crystal & symmetry & system & method & G₀W₀/r²SCAN gap difference E_g(direct) − E_g(fundamental) [eV] \\
\hline
ordered MgGe0.5Si0.5N2 & Pc & start: r²SCAN & G0W0@r²SCAN & 0.21 \\
LaCO & C2/m & start: r²SCAN & G0W0@r²SCAN & 0.00 \\